Computed values

Formula, Symmetry, Case, Functional, Remark, Result, experiment
A15 W, -, +2.4% (110) biaxial strain, GGA-PBEsol, without LO-TO splitting, ω_max(Γ) 244 cm⁻¹, -
wurtzite BP, -, -, GGA-PBEsol, -, bulk elastic modulus 170 GPa, BP (F-43m): bulk modulus = 173 GPa
tetragonal GeSi5, "I-4m2, no. 119", -2.4% uniaxial strain parallel to [001], r²SCAN, -, strain energy per atom 4.809 meV per atom; longitudinal stress in uniaxial tension (+) or compression (−) -3.038 GPa, -
tetragonal MnAl2, "P4/mmm, no. 123", -, r²SCAN, -, min. optical phonon freq. at Γ (imag. as negative) 213.2 cm⁻¹, -